Simulation summary

According to DD-RSH-CAM with spin-orbit coupling, Pb3Zn3WO6(PO4)2 (P321) has a calculated bandgap energy of 5.67 eV. At the HSE level, SbNS2F6 (C2/m) shows a calculated bandgap energy of 3.43 eV. According to HSE, potassium hexafluoroiodate (KIF6) (R3) has a calculated bandgap energy of 5.88 eV. According to r²SCAN, cerium ruthenium phosphide (CeRu2P2) (I4/mmm) has a calculated bandgap energy of 0.00 eV. At the GW (G0W0@r2SCAN) level, AuS2I (C2/m) (start: r²SCAN) shows a calculated bandgap energy of 0.97 eV. According to DD-r2SCANH with spin-orbit coupling, Hf3(BO3)4 (I432) has a calculated bandgap energy of 2.84 eV. According to r²SCAN, K2Ti2Bi2O (I4/mmm) has a calculated bandgap energy of 0.00 eV. At the HSE level, BeCN2 (P42/mmc) shows a calculated bandgap energy of 3.89 eV.